formula, case, functional, remark, "log10 of the rate constant in cm³ molecule⁻¹ s⁻¹ (100 °C, high-pressure limit)", "log10 of the rate constant in cm³ molecule⁻¹ s⁻¹ (200 °C, high-pressure limit)", "log10 of the rate constant in cm³ molecule⁻¹ s⁻¹ (300 °C, high-pressure limit)", "log10 of the rate constant in cm³ molecule⁻¹ s⁻¹ (400 °C, high-pressure limit)"
gas-phase ligand exchange Ir(acac)(cod) + BH3 → IrH(cod) + BH2OC(CH3)(CHC(CH3)(O)), "acac: acetylacetonate, cod: 1,5-cyclooctadiene", transition-state theory with Eckart tunneling on PW6B95-D3(BJ)//ωB97X-D3(BJ), "not checked against measurements; overstated, as the saddle lies below the reactants; the pair may be trapped as a complex", -9.3, -9.3, -9.5, -9.9
the gas-phase addition VOCl3 + SiH4 → VH(SiH3O)Cl3, -, transition-state theory with Eckart tunneling on PBE0-D3(BJ)//ωB97X-D3(BJ), not checked against measurements; may be far slower at low pressure, -27.0, -24.1, -22.1, -20.8